r2SCAN gives Mg7In4 [P-6m2] an electrical resistivity of a square nanowire 8 nm wide at 300 K (r2SCAN, with any SOC correction) of 15.5 μΩ-cm, a r2SCAN Drude scattering time τ of electrons at 300 K, including any SOC correction of 10.3 fs, a r2SCAN Ziman electron-phonon resistivity at 77 K, SOC-corrected where applicable of 3.31 μΩ-cm, an ωp (r2SCAN + SOC correction, if any) of 5.33 eV, a phonon-limited TCR at 300 K (r2SCAN, including any SOC correction) of 0.349 % per K and a ρ_max/ρ_min over crystal directions of 3.11.